atomic H adsorbed on hydroxylated rutile SnO2(110), with 4.7 terminal OH and 4.7 bridging OH per nm², adsorbate loading of 0.78 per nm² by r2SCAN+rVV10 (remark: a self-trapped state could be lower; the gap nearly closes, so it's sensitive to the cell and method; a bond of the surface opens) -> non-local van der Waals contribution to the adsorption energy -0.01 eV, ΔZPE_ads 0.31 eV, ω_max of the adsorbate (harmonic) 3623 cm-1
HCl on the (001) face of fluorinated monoclinic ZrO₂ with 7.5 bridging F/nm², coverage 0.93 per nm², reacted: split into Cl (on Zr) and H (on O), 1 Cl-H bond opened by r2SCAN+rVV10 -> non-local van der Waals contribution to the adsorption energy -0.18 eV
SiH2Cl2 adsorbed on bare Rh(111), coverage 1.01 per nm², reacted: split into SiCl2 (on Rh) and 2 × H (on Rh), 2 Si-H bonds opened by r2SCAN+rVV10 -> non-local van der Waals contribution to the adsorption energy -0.49 eV
adsorption structure of HF on bare, non-hydroxylated β-Ga₂O₃(010), coverage 0.73 per nm², reacted: split into F (on Ga) and H (on O), 1 F-H bond opened by r2SCAN+rVV10 (remark: the surface is metastable, as it has a lower form) -> non-local van der Waals contribution to the adsorption energy -0.08 eV
atomic H adsorbed on AlN(10-10), with one NH2 on each top Al and one H on each top N, adsorbate loading of 1.08 per nm² by r2SCAN+rVV10 (remark: a self-trapped state could be lower) -> non-local van der Waals contribution to the adsorption energy -0.10 eV, ΔZPE_ads 0.32 eV, ω_max of the adsorbate (harmonic) 3026 cm-1
HF on the bare (112̄0) face of 4H-SiC, coverage 0.93 per nm², reacted: split into F (on Si) and H (on C), 1 F-H bond opened by r2SCAN+rVV10 -> non-local van der Waals contribution to the adsorption energy -0.08 eV
F₂ at the mono-H-terminated Si(110) surface, one H per topmost Si, coverage 0.80 per nm², reacted: split into 2 × F (on Si), 1 F-F bond opened by r2SCAN+rVV10 -> non-local van der Waals contribution to the adsorption energy -0.05 eV
XeF₂ on clean Cu₂O(111), coverage 0.81 per nm², reacted: split into Xe (on Cu) and 2 × F (on Cu), 2 Xe-F bonds opened by r2SCAN+rVV10 (remark: the gap nearly closes, so it's sensitive to the cell and method; distant slab atoms move, so it may depend on the cell's size; the surface is metastable, as it has a lower form) -> non-local van der Waals contribution to the adsorption energy -0.25 eV
atomic F adsorbed on hydroxylated MgO(111), with 13.1 bridging OH per nm², adsorbate loading of 1.09 per nm² by r2SCAN+rVV10 (remark: a self-trapped state could be lower; the gap nearly closes, so it's sensitive to the cell and method; at best metastable, as a reacted form is lower in r2SCAN+rVV10) -> non-local van der Waals contribution to the adsorption energy -0.05 eV, ΔZPE_ads 0.04 eV, ω_max of the adsorbate (harmonic) 302 cm-1
β-Si₃N₄(0001) with 6.0 NH₂ and 6.0 NH per nm² and atomic Br adsorbed, adsorbate loading of 0.67 per nm² by r2SCAN+rVV10 (remark: a self-trapped state could be lower; the gap nearly closes, so it's sensitive to the cell and method) -> non-local van der Waals contribution to the adsorption energy -0.14 eV, ΔZPE_ads 0.01 eV
GaMe3 adsorbed on bare Si0.5Ge0.5(100), with buckled dimers (p(2×2)), coverage 0.82 per nm², reacted: split into GaC2H6 (on Ge) and CH3 (on Si), 1 Ga-C bond opened by r2SCAN+rVV10 (remark: one random arrangement of the alloy) -> non-local van der Waals contribution to the adsorption energy -0.34 eV
SiH₂Cl₂/Pd(111), clean surface, coverage 0.95 per nm², reacted: split into SiCl2 (on Pd) and 2 × H (on Pd), 2 Si-H bonds opened by r2SCAN+rVV10 -> non-local van der Waals contribution to the adsorption energy -0.47 eV